Si(110) surface with each topmost Si atom capped by one hydrogen atom, reaction Si3H8 → SiH2(SiH3)* + SiH3* (opening one of the surface's Si-Si bonds), 1.25 nm² cell, gas at 10 Pa / transition-state theory on r2SCAN+rVV10 (remark: this method missed its lab check on sticking probabilities; with estimated vibrations) / base-10 logarithm of the per-site net rate in s⁻¹ at 150 °C, assuming no competing reactions -33.6 / base-10 logarithm of the per-site net rate in s⁻¹ at 250 °C, assuming no competing reactions -27.3 / base-10 logarithm of the per-site net rate in s⁻¹ at 350 °C, assuming no competing reactions -23.0 / base-10 logarithm of the per-site net rate in s⁻¹ at 450 °C, assuming no competing reactions -19.9
amorphous SiO2 with 4.1 OH per nm², reaction C6H15Si* + H2 → C6H16Si + H* at a full inhibitor layer of butyl(dimethylamino)dimethylsilane (bound by SiMe2(nBu)(NMe2) + H* → SiC6H15* + C2H7N; 2.1 per nm²), 1.45 nm² cell / r2SCAN+rVV10 (remark: one patch of a glass that a learned potential made; the slab has a lower form) / d_H-O (new bond, product state) 0.96 Å
a-HfO2 with an OH site density of 6.7 sites/nm², reaction O-H* + HfCl4 → O-HfCl3* + HCl at a full inhibitor layer of CF3C2H4SH (bound by CF3C2H4SH + OH* → C3H4SF3* + H2O; 3.3 per nm²), 1.19 nm² cell, gas at 10 Pa / transition-state theory on ωB97M-V//r2SCAN+rVV10 (remark: not checked against measurements; an unconfirmed saddle; one patch of a glass that a learned potential made; with estimated vibrations) / log10 of the first-order rate constant for reaction of the adsorbed species, in s⁻¹, at 250 °C 8.0 / log10 of the back-reaction rate constant in s⁻¹ at 250 °C 9.4 / log10 of the reaction probability at 250 °C 0.0
pristine (100) surface of TiN, reaction Ru(acac)2(CO)2 → C12H13O6Ru* + H* (by C-H scission, with the H going to the surface's N; Ru(acac)2(CO)2 = bis(acetylacetonato)dicarbonylruthenium) at a full inhibitor layer of bis(dimethylamino)dimethylsilane (bound by SiMe2(NMe2)2 → SiC4H12N* + C2H6N*; 1.1 per nm²), 1.78 nm² cell, gas at 10 Pa / transition-state theory on optB88-vdW//r2SCAN+rVV10 (remark: not checked against measurements; with estimated vibrations) / log10 of the first-order rate constant for reaction of the adsorbed species, in s⁻¹, at 250 °C -2.2
bare W(110), reaction PC4H11O3* → PC4H10O2* + HO* at a full inhibitor layer of butylphosphonic acid (bound by BuPO3H2 → PC4H10O3* + ½ H2; 5.4 per nm²), 1.48 nm² cell / transition-state theory on rev-vdW-DF2//r2SCAN+rVV10 (remark: r2SCAN+rVV10 missed its lab check on layers' densities and losses; an unconfirmed saddle; faster ways of decomposing weren't searched; other bonds change too; the initial surface has a lower form; the product can fall back, so it assumes a further step that takes 1 s; the products may lie far above their lowest places; with estimated vibrations) / base-10 logarithm of the per-site net rate in s⁻¹ at 150 °C, assuming no competing reactions 1.2 / base-10 logarithm of the per-site net rate in s⁻¹ at 250 °C, assuming no competing reactions 1.0 / base-10 logarithm of the per-site net rate in s⁻¹ at 350 °C, assuming no competing reactions 0.8 / base-10 logarithm of the per-site net rate in s⁻¹ at 450 °C, assuming no competing reactions 0.7
wurtzite CoO(0001) with 5.7 bridging OH per nm² (a model of cobalt's native oxide), reaction C6H11O* + H2O → C6H12O + OH* at a full inhibitor layer of 3-hexyne (bound by hexyne + H* → C6H11*; 2.8 per nm²), 1.40 nm² cell, gas at 10 Pa / transition-state theory on optB88-vdW//r2SCAN+rVV10 (remark: r2SCAN+rVV10 missed its lab check on layers' densities and losses; a higher saddle may lie on the way; includes a rearrangement of the surface; the top comes before the co-reactant splits; this method nearly closes the oxide's gap) / Arrhenius activation energy of the reaction from the adsorbed state at 250 °C 1.36 eV / log10 of the first-order rate constant for reaction of the adsorbed species, in s⁻¹, at 250 °C 0.3
bare Cu(111) surface, reaction HfCl4 → HfCl3* + Cl* at a full inhibitor layer of imidazole (bound by imidazole → C3H3N2* + ½ H2; 6.1 per nm²), less one molecule per cell,, 1.48 nm² cell, gas at 10 Pa / transition-state theory on rev-vdW-DF2//r2SCAN+rVV10 (remark: not checked against measurements; with estimated vibrations) / log10 of the first-order rate constant for reaction of the adsorbed species, in s⁻¹, at 250 °C -1.3
AlN(0001) with θ(NH2) = 0.75 and θ(NH3) = 0.25 per top-layer Al atom, reaction N-H* + Si(nPr)(OMe)3 → N-Si(nPr)(OMe)2* + MeOH (Si(nPr)(OMe)3 = trimethoxy(propyl)silane), 1.00 nm² cell, gas at 10 Pa / transition-state theory on ωB97M-V//r2SCAN+rVV10 (remark: r2SCAN+rVV10 missed its lab check on sticking probabilities; a higher saddle may lie on the way; an unconfirmed saddle; from a constrained structure, not a true saddle; the polar slab has an unscreened field) / base-10 logarithm of the per-site net rate in s⁻¹ at 150 °C, assuming no competing reactions -20.4 / base-10 logarithm of the per-site net rate in s⁻¹ at 250 °C, assuming no competing reactions -17.5 / base-10 logarithm of the per-site net rate in s⁻¹ at 350 °C, assuming no competing reactions -15.5 / base-10 logarithm of the per-site net rate in s⁻¹ at 450 °C, assuming no competing reactions -14.1
amorphous Al2O3 with 7.2 OH per nm², reaction O-H* + Hf(NMe2)4 → O-Hf(NMe2)3* + HNMe2 (Hf(NMe2)4 = tetrakis(dimethylamido)hafnium) at a full inhibitor layer of bis(dimethylamino)dimethylsilane (bound by SiMe2(NMe2)2 + H* → SiC4H12N* + C2H7N; 1.8 per nm²), 1.11 nm² cell / r2SCAN+rVV10 (remark: not checked against measurements; one patch of a glass that a learned potential made; the slab has a lower form; the top may be a constrained point on the way into the layer) / TS energy relative to separated reactants -0.27 eV
bare TaN(100), cubic phase, distorted, MoO2Cl2 adsorbed on a full inhibitor layer of acetic acid (bound by AcOH → C2H3O2* + ½ H2; 5.2 per nm²), 1.54 nm² cell, gas at 10 Pa / transition-state theory on optB88-vdW//r2SCAN+rVV10 (remark: not checked against measurements; the adsorbed precursor is ionized, so this holds only at about one per cell; the ideal slab's distortion is peculiar to this cell; with estimated vibrations) / log10 of the equilibrium fractional coverage by the intact molecule at 400 °C, ignoring reactions -5.6
a-WO3 surface (4.1 OH nm⁻²) representing the native oxide of tungsten, reaction Ru(tmm)(CO)3 → Ru(tmm)(CO)2* + CO (Ru(tmm)(CO)3 = tricarbonyl(trimethylenemethane)ruthenium) at a full inhibitor layer of 3-hexyne (bound by hexyne + H* → C6H11*; 2.7 per nm²), 1.46 nm² cell, gas at 10 Pa / transition-state theory on optB88-vdW//r2SCAN+rVV10 (remark: not checked against measurements; one patch of a glass that a learned potential made; with estimated vibrations) / Arrhenius desorption energy E_des of the gaseous product, T = 250 °C 0.14 eV / log10 k_des (k_des in s⁻¹) for the gaseous product at 250 °C 12.7
bare CoSi2(111) slab with a Si-Co-Si top trilayer, tetrakis(dimethylamido)hafnium adsorbed on a full inhibitor layer of (dimethylamino)trimethylsilane (bound by SiMe3(NMe2) → SiC5H14N* + H*; 2.7 per nm²), 1.10 nm² cell, gas at 10 Pa / transition-state theory on r2SCAN+rVV10 (remark: not checked against measurements; with estimated vibrations) / log10 of the equilibrium fractional coverage by the intact molecule at 250 °C, ignoring reactions -8.9